First-principles data

With RPBE on r2SCAN+rVV10 geometries, we obtain for Cr adatom on free-standing single-layer 1H-MoS2 under 2% biaxial tensile strain, with one S vacancy in the top face and one in the bottom face as close as possible (remark: the same calculation in r2SCAN+rVV10 missed its lab check) a −ΔE_ads at the most stable site, relative to the free atom of 2.24 eV and an energy relative to an adatom on the pristine sheet at its deepest site of -1.39 eV.
With r²SCAN, we obtain for interstitial H paired with Mn substituting for Ir in Ir (space group Fm-3m) (108-site supercell, pair separation 4.30 Å, 1 common host neighbor, H coordinated by 6 Ir) (remark: not checked against measurements) a binding energy (positive for attraction) of 0.018 eV.
Calculations on interstitial O paired with Mn substituting for Co in Co (space group Fm-3m) (supercell with 108 lattice sites) with PBEsol on rescaled r2SCAN geometries (remark: not checked against measurements; the functionals find different magnetic states) yield an Eb of the most stable configuration found (Eb > 0 for attraction) of 0.300 eV.
Calculations on one In atom on free-standing pristine monolayer 1H-WSe2, at 4% biaxial tension with r2SCAN+rVV10 (remark: this method missed its lab check) yield a −ΔE_ads at the most stable site, relative to the free atom of 1.40 eV, a saddle-point energy for passing through, measured from the free-atom limit of 2.29 eV, a lowest-energy-site energy with respect to bulk indium of 1.25 eV and an energy change on moving one In atom from the bulk to the transition state for crossing the sheet of 4.93 eV.
With PBEsol on rescaled r2SCAN geometries, we obtain for interstitial O paired with Ru substituting for Mo in Mo (space group Im-3m) (separated by 2.95 Å, 2 host atoms adjacent to both, 4 Mo around O, 108-site supercell) (remark: not checked against measurements; the interaction reaches far, so further shells and periodic images may matter) a binding energy (positive for attraction) of 0.198 eV.
Calculations on the Ti_Ru–P_Ru defect pair in Ru (space group P6_3/mmc) (cell with 96 lattice sites, actual separation 3.75 Å, nominal site separation 3.79 Å, 4 mutual host neighbours) with r²SCAN (remark: this method missed its lab check on indium's pairs in Cu and Ag; the interaction reaches far, so further shells and periodic images may matter) yield a binding energy (positive for attraction) of -0.030 eV.
Calculations on Zn/1T-TiS2 monolayer with one upper-face S monovacancy (one Zn atom, no substrate) with r2SCAN+rVV10 (remark: this method missed its lab check) yield a −ΔE_ads at the most stable site, relative to the free atom of 1.11 eV, a saddle-point energy for passing through, measured from the free-atom limit of 0.44 eV, a lowest-energy-site energy with respect to bulk zinc of 0.58 eV, an energy change on moving one Zn atom from the bulk to the transition state for crossing the sheet of 2.13 eV, an energy relative to an adatom on the pristine sheet at its deepest site of 0.03 eV and an energy at the top of the pass-through path measured from the adatom state on the pristine monolayer of 1.58 eV.
Calculations on one B atom on free-standing monolayer h-BN with a four-atom hole (one N and its three neighbours) whose 6 rim atoms are replaced by O with HSE06-D3(BJ) on r2SCAN+rVV10 geometries (remark: barely checked against measurements) yield an energy required to remove the atom from its most stable site to the free-atom state of 2.43 eV and a deepest-site energy referenced to an adatom on the defect-free sheet of -1.84 eV.
With RPBE on r2SCAN+rVV10 geometries, we obtain for one Nb atom on free-standing monolayer 1T-HfS2 with one S vacancy in the upper face (remark: the same calculation in r2SCAN+rVV10 missed its lab check) a −ΔE_ads at the most stable site, relative to the free atom of 4.74 eV, a saddle-point energy for passing through, measured from the free-atom limit of -2.22 eV, an energy relative to an adatom on the pristine sheet at its deepest site of -0.41 eV and an energy at the top of the pass-through path measured from the adatom state on the pristine monolayer of 2.11 eV.
With r2SCAN+rVV10, we obtain for one chlorine atom on suspended monolayer 1H-MoS2 with a single top-side sulfur vacancy (remark: barely checked against measurements) an energy required to remove the atom from its most stable site to the free-atom state of 3.24 eV, a relative energy at the most stable site, ½ Cl2 reference of -1.95 eV and a deepest-site energy referenced to an adatom on the defect-free sheet of -2.41 eV.
Calculations on one C atom on free-standing graphene with a trivacancy with rev-vdW-DF2 on r2SCAN+rVV10 geometries (remark: barely checked against measurements) yield an energy required to remove the atom from its most stable site to the free-atom state of 11.08 eV and a deepest-site energy referenced to an adatom on the defect-free sheet of -9.74 eV.
With RPBE-D3(0) on r2SCAN+rVV10 geometries, we obtain for a single Br atom on free-standing graphene with a divacancy whose 4 edge carbons are substituted by N (remark: barely checked against measurements) an energy required to remove the atom from its most stable site to the free-atom state of 0.69 eV, a relative energy at the most stable site, ½ Br2 reference of 0.43 eV and a deepest-site energy referenced to an adatom on the defect-free sheet of 0.11 eV.